DFT results

According to scalar-relativistic CCSD(T), a free pair of neutral cobalt and zirconium atoms (most stable electronic state found, E = 0 for the dissociated atoms) (remark: not checked against measurements) has an interaction energy (0.35 Å apart) of 4754.6 eV, an interaction energy (0.4 Å apart) of 3312.9 eV, an interaction energy (0.45 Å apart) of 2371.2 eV, an interaction energy (0.5 Å apart) of 1728.0 eV, an interaction energy (0.6 Å apart) of 972.4 eV and an interaction energy (0.7 Å apart) of 530.7 eV.
At the DD-PBE0 on HSE06 geometries level, the point defect Mg$_{Sn}$ in rutile stannic oxide (P4$_2$/mnm, no. 136) (charge +1, spin 3/2, about Cs symmetry, nucleus: Sn with 6 O at 2.06 to 2.10 Å, 4.26 Å from the atom with the most spin, mean of 2 alike) (remark: a lower, rearranged state exists; the ground state is unsure; the isotropic part lacks core polarization) shows an isotropic ¹¹⁹Sn hyperfine coupling a of 6.90 MHz and an axial ¹¹⁹Sn hyperfine coupling b (A∥ = a + 2b) of -0.37 MHz.
According to transition-state theory on r²SCAN+rVV10, the reaction [CO2]H* + RuO4 → [CO2]ORuO2(OH)* at a full inhibitor layer of HCOOH (bound by HCOOH → CHO2* + ½ H2; 7.6 per nm²) on bare Ru(0001) (1.57 nm² cell, gas at 10 Pa) (remark: not checked against measurements; with estimated vibrations) has a log10 of the net rate per site in s⁻¹, ignoring competing reactions (150 °C) of 0.6, a log10 of the net rate per site in s⁻¹, ignoring competing reactions (250 °C) of 3.0 and a log10 of the net rate per site in s⁻¹, ignoring competing reactions (350 °C) of 3.7.
According to ωB97M-V/SMD//B3LYP-D4, the fifth transition state in the aqueous cleavage of the Si-N bond of Si(OSiH3)2(NH2)-NHSiH3 (a cluster model of silicon oxynitride) by HF2⁻ (3 further explicit waters, etchant at 1 mol/L, associative path; at this point: Si-N breaks) has a Si-N Wiberg bond order (bond to the leaving group) of 0.11, an intrinsic atomic orbital charge on the central Si of 1.87 e and an intrinsic atomic orbital charge on the leaving N of -0.99 e.